Computed values

r2SCAN meta-GGA predicts that C14 Laves phase TiCr₂ ((0001) plane strained biaxially by -3%) has a N(E) within ~0.4 eV of E_F of 0.723 states/eV per atom, a strain-induced change in total energy of 25.44 meV/atom and a half-trace of the in-plane stress tensor (compression negative) of -9.883 GPa.